{"compound": "single Mn adatom on β-Si3N4(10-10) with 4.5 NH2 and 4.5 NH per nm²", "system": "no reaction with the surface", "method": "HSE06+D3(BJ)//r²SCAN+rVV10", "remark": "the same calculation in r2SCAN+rVV10 missed its lab check", "binding energy relative to the free atom (positive = bound) [eV]": 0.62}
{"compound": "In/1T-SnS2 monolayer (single adatom)", "system": "no reaction with the surface", "method": "HSE06+D3(BJ)//r²SCAN+rVV10", "remark": "the same calculation in r2SCAN+rVV10 missed its lab check", "binding energy relative to the free atom (positive = bound) [eV]": 2.34}
{"compound": "isolated Sb adatom on NH-terminated TiN(111) (1 ML NH on the sites of the next N layer)", "system": "no reaction with the surface", "method": "DFT-PBEsol", "remark": "the same calculation in r2SCAN+rVV10 missed its lab check; the intact adatom is only metastable; an idealized termination", "binding energy relative to the free atom (positive = bound) [eV]": 1.16}
{"compound": "single Re adatom on α-cristobalite SiO2(101) with 2.4 OSiMe3 and 2.4 OH per nm²", "system": "no reaction with the surface", "method": "DFT-PBEsol", "remark": "the same calculation in r2SCAN+rVV10 missed its lab check; an atom lies within the surface; rests on an intact structure that is metastable against reacting with the surface", "binding energy relative to the free atom (positive = bound) [eV]": 0.25}